DFT results

Cu₂MgGeSSe₃ (space group Cm), at p = 2 GPa by DFT-LDA -> cell volume per atom 20 Å^3/atom
Ba3CaTe4 (space group Cmmm), +2% biaxial strain in the (001) plane by DFT-LDA -> cell volume per atom 39 Å^3/atom
YZrSn4 (space group F-43m) by DFT (PBEsol) -> min. optical phonon freq. at Γ (imag. as negative) -66.29 1/cm
Ca₂S₃O₃ (space group C2) by r2SCAN meta-GGA (remark: doubtful) -> average high-frequency dielectric constant 5.609, long-wavelength refractive index n∞ averaged over polarisation directions 2.368
stannite Cu2HgGeS4 (space group I-42m), +1% biaxial strain in the (110) plane, other dimensions held by PBE0 -> calculated Eg 1.7 eV; vs measured: unstrained Cu2HgGeS4 (high-temperature orthorhombic, Pmn21): band gap 1.6 eV
AgBO2 (space group I-42d) by DFT (PBEsol) -> long-wavelength refractive index n∞ averaged over polarisation directions 2.198
HfWSn (space group I4/mmm) by rev-vdW-DF2 -> cell volume per atom 21 Å^3/atom
Na₃Li₅S₄ (space group Pm) by r²SCAN+D3(BJ)-ATM -> formation energy per atom -1.4 eV/atom